First-principles data

HSE06 predicts that interstitial Li in cubic Dy2O3 in Ia-3, cubic (remark: a lower state may be missing; the carriers may be the host's own; this method missed its lab check on levels) has a luminescence band width at 300 K for capture of a hole by the defect with charge 0 of 0.65 eV.

DD-RSH-CAM gives interstitial Ta in YAG (Y3Al5O12) (remark: a lower state may be missing; an unsure finite-size correction; this method missed its lab check on levels) a luminescence band width at 300 K for capture of a hole by the defect with charge +4 of 0.82 eV.

HSE06 gives interstitial Mo in 3C-SiC in F-43m (remark: a lower state may be missing; this method missed its lab check on levels) an emission linewidth at 300 K for electron capture by the +2 charge state of 0.54 eV.

HSE06 predicts that Ir on Hf's site in HfO2 in Pca21 has an emission linewidth at 300 K for electron capture by the 0 charge state of 0.67 eV.

HSE06 predicts that Ge at the P position in zinc-blende GaP (remark: not checked against measurements) has an emission linewidth at 300 K for electron capture by the 0 charge state of 0.29 eV.

HSE06 gives vanadium at the B position in hexagonal BN (remark: this method missed its lab check on levels) an emission linewidth at 300 K for electron capture by the +1 charge state of 0.59 eV.

DD-RSH-CAM predicts that interstitial Ta in α-Si3N4 (remark: a lower state may be missing; this method missed its lab check on levels) has an emission linewidth at 300 K for electron capture by the +2 charge state of 0.54 eV.

DD-RSH-CAM predicts that Hf on Ca's site in CaF2 in Fm-3m has a luminescence band width at 300 K for capture of a hole by the defect with charge +1 of 0.81 eV.

HSE06 predicts that Pb on C's site in C in Fd-3m (remark: not converged with the cell's size) has an emission linewidth at 300 K for electron capture by the +1 charge state of 0.38 eV.

DD-RSH-CAM gives Ni at the Al position in monoclinic ordered Sc0.125Al0.875N in Cm, monoclinic (chemically ordered alloy, 2a site, 4 N neighbors, mean bond length 1.91 Å) (remark: this method missed its lab check on levels) an emission linewidth at 300 K for electron capture by the 0 charge state of 0.66 eV.

HSE06 predicts that vanadium at the In position in rhombohedral ZnInGaO4 in R3m, rhombohedral (remark: this method missed its lab check on levels) has a luminescence band width at 300 K for capture of a hole by the defect with charge 0 of 0.64 eV.

HSE06 predicts that interstitial H in ferroelectric LiNbO3 (remark: a lower state may be missing; not checked against measurements) has a luminescence band width at 300 K for capture of a hole by the defect with charge 0 of 0.69 eV.

DD-RSH-CAM predicts that interstitial Ti in monoclinic ordered In0.125Al0.875N in Cm, monoclinic (alloy with an ordered atomic arrangement) (remark: a lower state may be missing; this method missed its lab check on levels) has a luminescence band width at 300 K for capture of a hole by the defect with charge +2 of 0.65 eV.

HSE06 gives C at the Al position in zinc-blende AlAs (remark: this method missed its lab check on levels) a luminescence band width at 300 K for capture of a hole by the defect with charge 0 of 0.27 eV.

HSE06 gives Sn at the Al position in rhombohedral AlF3 (remark: this method missed its lab check on levels) a luminescence band width at 300 K for capture of a hole by the defect with charge 0 of 0.99 eV.

HSE06 predicts that Cr at the Zn position in zinc-blende ZnSe (remark: this method missed its lab check on levels) has an emission linewidth at 300 K for electron capture by the +1 charge state of 0.34 eV.

HSE06 predicts that H at the Se position in cristobalite-like GeSe2 in I-42d, tetragonal (remark: a charge may not be stable; this method missed its lab check on levels) has an emission linewidth at 300 K for electron capture by the 0 charge state of 0.42 eV.

DD-RSH-CAM gives Ca on Ga's site in β-Ga2O3 in C2/m (on the 4i site with 6 O neighbours at a mean 2.00 Å) (remark: a lower state may be missing; this method missed its lab check on levels) an emission linewidth at 300 K for electron capture by the 0 charge state of 0.72 eV.

DD-RSH-CAM gives Be on Y's site in cubic Y2O3 in Ia-3 (on the 8a site with 6 O neighbours at a mean 2.28 Å) (remark: this method missed its lab check on levels) an emission linewidth at 300 K for electron capture by the 0 charge state of 0.71 eV.

DD-RSH-CAM gives Ag on Ge's site in GeSi3 in P-4m2 (an ordered alloy) (remark: this method missed its lab check on levels) a luminescence band width at 300 K for capture of a hole by the defect with charge -1 of 0.20 eV.

DD-RSH-CAM predicts that B at the Si position in tetragonal HfSiO4 in I41/amd, tetragonal (remark: this method missed its lab check on levels) has an emission linewidth at 300 K for electron capture by the 0 charge state of 0.89 eV.

HSE06 gives W at the Ga position in monoclinic ordered Ga0.125Al0.875N in Cm, monoclinic (alloy with an ordered atomic arrangement) an emission linewidth at 300 K for electron capture by the +2 charge state of 0.66 eV.

DD-RSH-CAM gives Ir at the Zn position in wurtzite ZnO an emission linewidth at 300 K for electron capture by the +3 charge state of 0.79 eV.